First-principles data

When Cu$_{2}$Mo$_{3}$ (I4/mmm, No. 139) is calculated with DFT (PBEsol), the formation energy is 0.2 eV/atom.